DFT results

GaN(10-10), with one F on each top Ga and one H on each top N, recoil ejection of NH from the surface, kick along the outward normal to the group NH as a whole, which has 3 N-Ga bonds to the surface and whose N lies 1.60 Å below the highest atom, 0.99 nm² cell at 0 K by r2SCAN molecular dynamics (remark: not checked against measurements) => outward kinetic energy left to the NH once it has escaped (estimated after a recoil of 8.787 eV) 0.58 eV, outward kinetic energy left to the NH once it has escaped (estimated after a recoil of 9.674 eV) 2.23 eV